Computed values

| Formula | Space group | System | Functional | Remark | Result |
|---|---|---|---|---|---|
| rearranged form of bare β-Si3N4(0001), after adsorbing 9.3 HF per nm² | - | removal of one surface atom as NH3(g), 1.50 nm² cell | RPBE//r2SCAN+rVV10 | not checked against measurements; a rebuilt layer, which a real surface needn't reach; an upper bound | lowest-energy removal cost among the sites examined, any ligands taken off the surface 0.02 eV |
| an O vacancy with added F near the interface of Al2O3 on Ga-terminated GaAs(001) | - | 0.1 Å into the amorphous Al2O3 from interface 1, the upper cation-terminated (001) face of GaAs against Al2O3 | HSE06 | one site in one model | net magnetic moment (spin only) in charge state 0 1 μB; shortest bond distance from the F atom, to a neighbouring Al, charge state 0 1.751 Å; IAO partial charge on F (charge state 0) -0.50 e; Hirshfeld spin on the main spin-bearing atom, Ga, q = 0 0.34 μB |
| amorphous InZnO_x (In/Zn = 1/2) | - | Zn atom (bonded to 5 O at 1.97 to 2.20 Å), sample 6, generated by quenching, no defect introduced | r2SCAN with semicore states | such values missed their lab check; a learned potential made the glass | nuclear quadrupole coupling constant C_Q of ⁶⁷Zn 10.7 MHz |
| CH2CCHC(CH)O adsorbed on Al/Ru-terminated RuAl(110) | - | - | RPBE//rev-vdW-DF2 | the same calculation in rev-vdW-DF2 missed its lab check | formation energy relative to CH4(g), H2O(g) and H2(g) 7.33 eV |
| MgZnSe2 | P-4m2 | Ta dopant on a Zn site, alloy with an ordered atomic arrangement | HSE06 | - | ZPL energy for electron capture by the +2 charge state 1.73 eV; E_rel (e⁻ capture at q = +2) 0.36 eV; mean phonon energy Eph for capture of an electron by the +2 charge state 30 meV; Huang–Rhys factor S (lower bound, electron capture, q = +2) 12.2; classical electron capture barrier ΔEb (initial charge +2) 1.29 eV; emission peak energy for radiative electron capture in charge state +2 1.37 eV |
| amorphous InGaO_x (In/Ga = 1/5) | - | O atom (bonded to 3 Ga at 1.86 to 2.09 Å), sample 3, generated by quenching, no defect introduced | LAK on r2SCAN geometries | such values missed their lab check; a learned potential made the glass | ¹⁷O quadrupole coupling constant (C_Q) 3.47 MHz |
| gaseous Ga(allyl)Me | - | name: (allyl)(methyl)gallium | G0W0@ωB97X-D3(BJ)//ωB97X-D3(BJ) | not checked against measurements | electron binding energy of occupied level 1, numbered downward from the highest with degenerate levels taken together 7.0 eV; electron binding energy of occupied level 2, numbered downward from the highest with degenerate levels taken together 8.6 eV; electron binding energy of occupied level 3, numbered downward from the highest with degenerate levels taken together 9.0 eV; electron binding energy of occupied level 4, numbered downward from the highest with degenerate levels taken together 10.6 eV; electron binding energy of occupied level 5, numbered downward from the highest with degenerate levels taken together 10.9 eV; electron binding energy of occupied level 6, numbered downward from the highest with degenerate levels taken together 12.5 eV |
| rutile SnO2 | P42/mnm | F on O's site next to Zn on Sn's site, in its lowest form at each charge | HSEsol | the supercell may bias an open shell's anisotropy; not checked against measurements | slope of the defect formation energy versus biaxial strain in the (001) plane (tensile positive) for charge state 0 -48 meV/%; strain derivative of the defect formation energy under uniaxial tension along [100], charge state 0 -9 meV/% |